bcc molybdenum, substitutional Sc (Sc_Mo), 1 in 32; PET-MAD-S 1.6 (machine-learned potential); substitutional energy: -0.29 eV
wolframite-type gallium tantalate, Pd-for-Ta substitution (Pd_Ta), 1 in 4; HLE17; total spin magnetic moment of the cell: 0.994 Bohr magnetons; maximum atom-resolved spin moment: 0.310 Bohr magnetons
Zr4Co3RuSi4 [P-1]; r2SCAN; enthalpy of formation: -0.81 eV atom⁻¹
TaMoSSe3 [P3m1], P-for-S substitution (P_S) (next to 3 Mo), 1 in 6; MACE-MPA-0 (machine-learned potential) (remark: doubtful: it includes the strain energy of another functional's geometry); substitutional energy: 1.38 eV
ScNiAlN [P4/nmm], (100) surface, 9.9 Å film; r2SCAN; calculated bandgap energy: 0.00 eV
In3GaAl4As8 [Pm], Si-for-As substitution (Si_As) (site 6 of 8), 1 in 16; PBEsol; calculated width of the largest electronic gap close to EF: 0.703 eV; calculated energy separation between the highest filled and lowest empty states: 0.000 eV
Heusler TmPd2Sn; PBEsol; DOS near EF (about ±0.2 eV): 2.602 states/eV per atom; ⟨vF⟩: 1.390 10⁵ m/s; spin polarization P close to the Fermi level: -82.83 %; maximum atom-resolved spin moment: 1.444 Bohr magnetons
Hf3NbMn8 [R3m], neutral vacant Mn site (Va_Mn) (site 3 of 4), 36-atom cell, from the pure elements; BEEF-vdW (remark: doubtful: it includes the strain energy of another functional's geometry); energy of formation: 2.47 eV
GeTe [P3m1]; r2SCAN; DOS near EF (about ±0.2 eV): 0.109 states/eV per atom
Ta3Nb5N8 [P-6m2], Mo-for-Ta substitution (Mo_Ta) (site 1 of 2), 16.7% Mo; LDA; DOS near EF (about ±0.4 eV): 0.237 states/eV per atom
YIr2O6 [P-31m], (11-20) surface, 5.2 Å film; HSE12s (remark: not the ground state; doubtful: this k-mesh is coarse for a metal); EA: 5.48 eV
Al2GeS [I-42d]; PBEsol; calculated width of the largest electronic gap close to EF: 1.090 eV; calculated energy separation between the highest filled and lowest empty states: 1.090 eV
W5S7Se3 [Cm], sheet, 1 layer; HSE06+D3(BJ); me*: 0.28 mₑ
InSb2Se [P-1]; r2SCAN; me*: 0.47 mₑ
WPt6Au [P4/mmm], Ga-for-Au substitution (Ga_Au), 1 in 4; HSE06; substitutional energy: -2.07 eV
PtPd3 [P-6m2], Au-for-Pt substitution (Au_Pt), 25% Au; WC; DOS near EF (about ±0.4 eV): 1.687 states/eV per atom
Fr2TaCl6 [Fm-3m]; HSEsol; DOS near EF (about ±0.2 eV): 1.203 states/eV per atom
TiV2Ir [Ama2], (110) surface, 3.9 Å film; vdW-DF-C09; work function: 3.32 eV
FrLuSe2, (11-20) film, about 8 Å thick (on the ordered crystal's own axes); r2SCAN; EA: 1.80 eV
Cu2HfSe3 [C2/m], (110) surface, 3.7 Å film; r2SCAN; surface formation energy: 0.40 J/m2
Pd2Ag7 [P-62m], In-for-Ag substitution (In_Ag) (13-fold site), 1 in 21; HSE06; DOS near EF (about ±0.4 eV): 0.264 states/eV per atom
Nb5Si3 [P63/mcm], As substituting for Si, 1 in 12; HSE06; DOS near EF (about ±0.4 eV): 0.412 states/eV per atom
MgCu2-type lanthanum dialuminide, neutral vacant La site (Va_La), 24-atom cell, Al-rich; PET-MAD-S 1.6 (machine-learned potential); energy of formation: 0.55 eV
Ca4RhPd3 [P4/mmm], neutral Rh on the Pd site (Rh_Pd) (site 1 of 3), 32-atom cell, from the pure elements; PET-OMat-S (machine-learned potential); energy of formation: 0.88 eV
MoIr5Al4 [P4/mmm]; PET-MAD-S 1.6 (machine-learned potential); Hill-averaged shear modulus GH: 127.0 GPa; Hill-averaged Young's modulus: 319.5 GPa; elastic constant C11: 395.9 GPa; elastic constant C12: 106.1 GPa; elastic constant C13: 167.8 GPa; elastic constant C33: 306.5 GPa
Y5Si3 [Fmmm], Ge-for-Si substitution (Ge_Si) (10-fold site), 1 in 12; PET-OMAD-S (machine-learned potential); substitutional energy: -0.29 eV
GaAl7P8 [P3m1], neutral vacant P site (Va_P) (site 2 of 8), 48-atom cell; r2SCAN; total spin magnetic moment of the cell: 1 Bohr magnetons; maximum atom-resolved spin moment: 0.113 Bohr magnetons
In2SnBi2 [C2/m], Al-for-Sn substitution (Al_Sn), 12.5% Al; PBEsol (remark: doubtful); DOS near EF (about ±0.4 eV): 0.402 states/eV per atom
Ag2HgSI2 [Cmc2_1]; vdW-DF3-opt2; calculated bandgap energy: 1.17 eV
AgNCO [P2_1/m]; HSE06+D3; calculated bandgap energy: 4.48 eV
CrIr2Rh [I-4m2], neutral Cr on the Ir site (Cr_Ir) (site 1 of 2), 32-atom cell; HSE06 (remark: doubtful); total spin magnetic moment of the cell: 22.28 Bohr magnetons; maximum atom-resolved spin moment: 3.163 Bohr magnetons
Zn4In2AsPN8 [Pm]; PET-MAD-S 1.6 (machine-learned potential); enthalpy of formation: -0.32 eV atom⁻¹